Compound; Method; Remark; Result
Al(110) (Fm-3m) contact to Mg₂V₂O₇(001) (P-1), coincidence cell 3; r2SCAN+rVV10 with HSE06 band edges; this method failed a lab check: a barrier's change between two metals on one substrate; "n-type SBH 0.420 eV; p-type SBH 3.80 eV"
single-layer MoSe₂/Ca₂N; r2SCAN+rVV10 with HSE06 band edges; this method failed a lab check: a barrier's change between two contacts, against spectra; "n-type SBH 0.534 eV; p-type SBH 1.27 eV"
In(101)/TiO2-ended SrTiO₃(001); r2SCAN+rVV10 with HSE06 band edges; -; n-type SBH 0.133 eV
RuAl/AlGaAs₂(001) interface; r2SCAN with HSE06 band edges; "this method failed a lab check: a barrier's change between two contacts on one III–V crystal; this method failed a lab check: a barrier's change between two nitrides or other such compounds on Si or Ge"; "n-type SBH 1.08 eV; p-type SBH 0.659 eV"
amorphous Ca₀.₆Zr₀.₄O₁.₀₂N₀.₂₅ gate dielectric on GaN; r2SCAN with hybrid band edges; "a learned potential made the glass; this method failed a lab check: barrier for electrons"; barrier height for electrons going from GaN to Ca₀.₆Zr₀.₄O₁.₀₂N₀.₂₅ 1.50 eV
P42/mnm TaO2(100) on I41/a CaWO4(101); r2SCAN+rVV10 with HSE06 band edges; this method failed a lab check: a barrier's change between two metals on one substrate; "n-type SBH 0.703 eV; p-type SBH 4.88 eV"
PtSn(10-11) (P6₃/mmc) contact to TeO₃(11-20) (R-3c); r2SCAN+rVV10 with HSE06 band edges; this method failed a lab check: a barrier's change between two metals on one substrate; "n-type SBH -0.235 eV; p-type SBH 3.38 eV"
Y/GaSb(110) interface; r2SCAN with HSE06 band edges; "this method failed a lab check: a barrier's change between two contacts on one III–V crystal; this method failed a lab check: a barrier's change between two nitrides or other such compounds on Si or Ge"; "n-type SBH 0.221 eV; p-type SBH 0.316 eV"
Mn₃Ga(112) (I4/mmm) contact to YAlO₃(110) (Pnma); r2SCAN+rVV10 with HSE06 band edges; this method failed a lab check: a barrier's change between two metals on one substrate; "n-type SBH 2.68 eV; p-type SBH 4.68 eV"
Rh(111) (Fm-3m) contact to B₆O(0001) (R-3m); r2SCAN+rVV10 with HSE06 band edges; this method failed a lab check: a barrier's change between two metals on one substrate; "n-type SBH 0.809 eV; p-type SBH 2.00 eV"
monolayer α-In2Se3 (octahedral In down) on PdTe2; r2SCAN+rVV10 with HSE06 band edges; this method failed a lab check: a barrier's change between two contacts, against spectra; "n-type SBH -0.318 eV; p-type SBH 1.86 eV"
single-layer PdSe₂/Pd(110); r2SCAN+rVV10 with HSE06 band edges; "the sheet didn't stay whole; this method failed a lab check: a barrier's change between two contacts, against spectra"; "n-type SBH 1.11 eV; p-type SBH 1.14 eV"